Crystal & Symmetry & Method & Result \\
\hline
TaVCo & Amm2 & r2SCAN meta-GGA & states at Fermi level with spin-orbit coupling 0.89 per eV per atom; cohesive energy with spin-orbit coupling 5.76 eV/atom \\
Cr$_{4}$F$_{11}$O & P2 & r2SCAN+U & electron density of states mass 4.0 m_e; effective density of conduction states at 300 K 2e+20 per cm³; distance to the next conduction band of its spin 1.42 eV; distance to the conduction bottom of the other spin 2.33 eV; hole mass 13 m_e; hole density of states mass 15 m_e \\
GdMgZn$_{2}$ & Fm$\bar{3}$m & r2SCAN meta-GGA & unscreened plasma energy of free electrons 4.67 eV; lowest plasmon 12.93 eV; sunlight absorbed by an opaque piece 42 %; daylight through a 10 nm film 24 %; mean interband ε2 from 800 to 2500 nm 23 \\
Bi$_{25}$O$_{39}$Ti & P1 & r2SCAN+U & formation energy -1.4 eV/atom \\